* ZrTaC2 (P4/mmm): DFT-PBEsol elastic Debye temperature 643.3 K
* monoclinic W₅Ge₄Si₆ (Cm), +2% biaxial strain in the (001) plane: MACE-MPA-0 (machine-learned potential) volume 14.6 Å³/atom
* hexagonal SrGa₂ (P6/mmm), -4.5% uniaxial strain along [1-100]: rev-vdW-DF2 (remark: doubtful) energy relative to the unstrained cell 20.39 meV/atom
* hexagonal ThSi (P6₃/mmc), +3% uniaxial strain along [0001], other dimensions held: DFT-PBEsol (remark: without LO-TO splitting) highest zone-center phonon 264 cm-1